Simulation summary

* silicon–sulfur neutral-atom pair in isolation, lowest electronic state found, relative to the separated-atom limit: scalar-relativistic ωB97M-V (remark: not checked against measurements) energy relative to the separated atoms at R = 1.5 Å -0.618 eV, energy relative to the separated atoms at R = 1.6 Å -3.598 eV
* CHCHC(CC)CHCHCC* → CCHC(CC)CHCHCC* + H* on Ru(0001): rev-vdW-DF2 length of the breaking C-H bond in the transition state 1.61 Å, transition-state imaginary-mode wavenumber with immobile slab atoms, sign dropped 798 1/cm, net QTAIM charge on the adsorbate in the transition state -1.93 e, zero-point energy correction to the forward activation energy -0.09 eV
* low-density amorphous InGaZnO4 (5.53 g/cm³), O atom (bonded to 1 In, 1 Ga and 2 Zn at 1.90 to 2.22 Å), defect-free, melt-quenched sample 4: LAK on r2SCAN geometries (remark: such values missed their lab check; a learned potential made the glass) ¹⁷O quadrupole coupling C_Q (eQV_zz/h) 2.83 MHz
* La on W's site in amorphous W2N, mean over sites: DFT-r2SCAN (remark: not checked against measurements; a learned potential made the glass; only 1 site gave a value; sites were chosen for an easy hop of the host's atom) solute–vacancy binding energy for an adjacent W vacancy (positive = attraction) 1.57 eV